r²SCAN-D4//ωB97X-D3(BJ) gives an intermediate of the gas-phase oxidative addition Ir(Me-amd)(CO) + CH4 → IrH(Me-amd)(CH3)(CO) (singlet, with both the old and the new bonds; Me-amd: N,N'-dimethylacetamidinate) (remark: not checked against measurements) an enthalpy relative to the separated reactants at 298 K of -72.9 kJ mol⁻¹.